First-principles data

r2SCAN+rVV10 with HSE06 band edges run on ordered Mg₀.₇₅Cd₀.₂₅Te in No. 215, carbon in an interstitial position, an ordered alloy (remark: a lower state may be missing; spin-orbit coupling matters here, and is left out; a charge may not be stable; an unsure finite-size correction; the host's gap may be too narrow) finished: charge-state transition level (3+/2+) referenced to the VBM = 0.03 eV, charge-state transition level (3+/2+) under the CBM = 2.72 eV
r2SCAN on r2SCAN+rVV10 geometries run on Ge(100)-(2×1) with the dangling bond of every dimer atom saturated by one H, O atom (in HO3Ru; bonded to H and Ru, and to Ge of the surface) of reacted RuO4 (split into GeHO3Ru (with GeH from the slab, on Ge) and O (on Ge)), coverage 0.78 per nm² (remark: other products may be lower) finished: initial-state Bader charge of O (no core hole) = -1.12 e
rev-vdW-DF2 run on I* on Al-terminated D023-ZrAl₃(110), 1.47 nm² cell (remark: not checked against measurements) finished: adsorbate formation energy averaged over the layer, 0.7 nm⁻², with the chemical potential set by I2(g) = -1.99 eV, adsorbate formation energy averaged over the layer, 2.0 nm⁻², with the chemical potential set by I2(g) = -1.99 eV, adsorbate formation energy averaged over the layer, 2.7 nm⁻², with the chemical potential set by I2(g) = -1.90 eV, adsorbate formation energy averaged over the layer, 4.1 nm⁻², with the chemical potential set by I2(g) = -1.81 eV, adsorbate formation energy averaged over the layer, 4.8 nm⁻², with the chemical potential set by I2(g) = -1.75 eV, adsorbate formation energy averaged over the layer, 5.4 nm⁻², with the chemical potential set by I2(g) = -1.68 eV
DFT-HSE06 run on 4H-SiC in P63mc, Sc on Si's site next to a vacancy of C, on the hexagonal site of C and the quasi-cubic site of Si, net spin 0 μB at charge -1 and 1 μB at charge -2 (remark: the spin is unsure; a lower electronic state was found; such values missed their lab check) finished: lattice relaxation energy in charge state -1, starting from the relaxed structure of charge state -2 = 0.48 eV, electron–phonon coupling strength (Huang–Rhys factor) in charge state -1, from the geometry of charge state -2 = 9.9, effective harmonic phonon energy of the q = -1 potential energy curve in the -1/-2 configuration coordinate diagram = 43 meV, lattice relaxation energy in charge state -2, starting from the relaxed structure of charge state -1 = 0.49 eV, electron–phonon coupling strength (Huang–Rhys factor) in charge state -2, from the geometry of charge state -1 = 9.7, effective harmonic phonon energy of the q = -2 potential energy curve in the -1/-2 configuration coordinate diagram = 45 meV
PBEsol on HSE06 geometries run on Si₄O₅N₂ on (001) silicon, Si dangling bond (backed by three Si, a model of the Pb1 centre) with added O (charge +1; 0.5 Å into the Si from the interface; nearest its centre are O at 0.8 Å, Si at 0.8 Å and Si at 2.4 Å) in a stack (remark: atoms' shifts narrowly missed their lab check; one small model of the interface) finished: initial-state Si 2p XPS shift produced by the defect at a single atomic site 0.8 Å from its center = 1.43 eV, initial-state Si 2p XPS shift produced by the defect at a single atomic site 2.4 Å from its center = 0.75 eV, change in Si 2p binding energy on introducing the defect (initial-state model, single atom, lower in value of 2 kinds of site 2.7 Å from the defect centre) = 0.23 eV, defect-induced Si 2p XPS binding energy shift in the initial-state approximation for the one atom of the higher-valued of 2 types located 2.7 Å from the center of the defect = 0.29 eV, initial-state N 1s XPS shift produced by the defect at a single atomic site 3.1 Å from its center = 0.18 eV, initial-state Si 2p XPS shift produced by the defect at a single atomic site 3.1 Å from its center = 0.53 eV
optB88-vdW//rev-vdW-DF2 run on elementary step SiH₂Cl₂* → Cl* + SiH₂Cl* on an Si-terminated MnP-type RhSi(011) slab (lattice setting b < a < c) carrying 12.6 preadsorbed Si per nm², 1.58 nm² cell (remark: the same calculation in rev-vdW-DF2 missed its lab check on clean surfaces' barriers; the surface itself rearranges; the search may have missed a lower arrangement of the layer) finished: reverse barrier referenced to the products adsorbed separately = 1.39 eV
HSE06 on r2SCAN+rVV10 geometries run on antipolar orthorhombic (Pbca) Hf₀.₅Zr₀.₅O₂ co-doped with 6.25 cat.% Al and 3.12 cat.% W, stress-free, one quasi-random Zr15Hf14Al2WO64 cell (remark: not checked against measurements) finished: energy relative to the polar orthorhombic Pca2_1 phase = 10.6 meV per formula unit
r2SCAN+rVV10 run on wurtzite GaN with Ca on 4.17% of the cation sites and Ge on 4.17% of the cation sites, stress-free, one quasi-random Ga44Ca2Ge2N48 cell, single domain (remark: not checked against measurements) finished: piezoelectric constant e33 = 0.82 C/m2, piezoelectric constant e31 = -0.43 C/m2, piezoelectric constant e15 = -0.33 C/m2, effective e31 of a clamped film = -0.66 C/m2
DFT-r2SCAN run on m-ZrO₂, aluminum-for-zirconium substitution next to a lanthanum-for-zirconium substitution, charge -2 (remark: such values missed their lab check) finished: initial-state O 1s core-level shift (CLS) in binding energy vs. pristine bulk, mean over 2 atoms 3.3 Å from the defect centre = -0.62 eV, initial-state O 1s BE shift vs. pristine bulk (one atom at 3.4 Å from the defect center, lower-valued of 2 distinct environments there) = -1.10 eV, O 1s BE shift vs. defect-free bulk in the initial-state approximation (single atom 3.4 Å from the defect centre, higher-valued of 2 environments at this distance) = -0.57 eV, defect-induced change in the 1s binding energy of one oxygen atom 3.8 Å from the center of the defect (initial-state model, relative to the perfect crystal) = -0.33 eV, defect-induced change in the 1s binding energy of one oxygen atom 4.0 Å from the center of the defect (initial-state model, relative to the perfect crystal) = -0.53 eV, defect-induced change in the 1s binding energy of one oxygen atom 4.3 Å from the center of the defect (initial-state model, relative to the perfect crystal) = -0.56 eV
r2SCAN on r2SCAN+rVV10 geometries run on clean Mo(110), intact adsorbed Hf(MeCp)2Me(OMe), coverage 0.65 per nm² (remark: partly dissociated, with a bond stretched by over 18%; at best metastable, as a reacted form is lower) finished: work function Φ of the adsorbate/substrate system = 3.10 eV
rev-vdW-DF2 run on bare Ni(111), ordered monolayer of the alkyne C10H18 (R-C≡CH → RCC* + ½ H2, R = octyl), 5.5 molecules per nm², 2 per cell (remark: this kind of calculation missed its lab check; such tilts were far too large) finished: tail tilt ⟨θ⟩ from the surface normal = 21.5 °
r2SCAN+rVV10 run on bare tetragonal SrTiO3(001), SrO-ended, etch step SF6(g) → 2 F (each on 2 Sr) + SF4 (on 1 Sr), where the SF4 is held only through its F, with no bond from its S to the surface (SF6 breaking its S-F bond), 1.21 nm² cell finished: Bader charge of the reacting Sr atom in the activated complex = 1.64 e, Bader charge of the reacting O atom in the activated complex = -1.31 e, Bader charge of the reacting S atom in the activated complex = 3.18 e, Bader charge of the reacting F atom in the activated complex = -0.58 e
r2SCAN+rVV10 run on hydroxylated α-Al2O3(1-102), with 4.1 terminal OH and 4.1 bridging OH per nm², after adsorbing 4.9 HF per nm², reaction HF(g) → HF(surface, split or whole), 1.22 nm² cell (remark: not checked against measurements; the starting surface has a lower form) finished: mean ΔE_rxn from zero up to this coverage = -2.25 eV, mean ΔE_rxn from 3.3 nm⁻² up to this coverage = -1.76 eV
RPBE at r2SCAN's lattice run on wurtzite BeO, boron-for-beryllium substitution next to a boron-for-beryllium substitution, charge 0, C1 symmetry, local vibrational mode: the 2nd highest of 2, shared by the defect's B and B (remark: its lab check passed, but had no case like this; may lie within the host's longitudinal optical band) finished: ν_harm = 1082 cm⁻¹
DFT-r2SCAN run on Ti2N in P42/mnm, interstitial B, another low site, B takes a site of N and pushes that atom out, B next to 6 Ti and 1 N, host N displaced off the lattice sites, 0.18 Å from the nearest ideal N site finished: shortest B-Ti interatomic distance = 2.09 Å, shortest B-N interatomic distance = 2.60 Å
PBEsol on HSE06 geometries run on AlN, hafnium-for-aluminum substitution next to a nitrogen self-interstitial, charge +1, spin 1/2, about C1 symmetry, nucleus: Al with 4 N at 1.86 to 1.93 Å, 2.35 Å from the atom with the most spin finished: ²⁷Al C_Q = 12.6 MHz, atomic spin population (Voronoi partitioning) = 0.022 electrons